[transition-state theory on PBEsol with r2SCAN+rVV10's prefactor] single Mo adatom on the Ta(110) surface whose outermost layer is one-quarter Al (remark: not checked against measurements; the added element's arrangement is assumed): Γ_hop per path in the easiest direction at 25 °C = 2.6e-10 s⁻¹, Γ_hop per path in the easiest direction at 100 °C = 8.4e-06 s⁻¹, Γ_hop per path in the easiest direction at 250 °C = 1.1 s⁻¹, Γ_hop per path in the easiest direction at 400 °C = 800 s⁻¹
[DFT (LDA)] AlN, layered hexagonal, buckling suppressed by constraint, Sc dopant on 45.8% of cation sites, relaxed lattice parameters and positions (zero stress), one Al26Sc22N48 SQS, no configurational averaging: cell parameter a = 3.457 Å, unit-cell dimension along the c axis = 4.270 Å
[DFT-HSE06] diamond cubic Si in Fd-3m, interstitial Ca, in the lowest form on its migration path (remark: the same calculation in r2SCAN missed its lab check): triply degenerate eigenvalue of the elastic dipole tensor (q = +2, E_F = E_v, > 0 for dilatation of the crystal) = 14.7 eV
[DFT-r2SCAN] Be in P63/mmc, (01-12) surface, 15.8 Å slab, cut between atomic planes 0.44 Å apart, reconstructed in a cell of 2.26 × 10.60 Å, for the outermost Be atom: nearest-neighbor Be-Be distance = 2.123 Å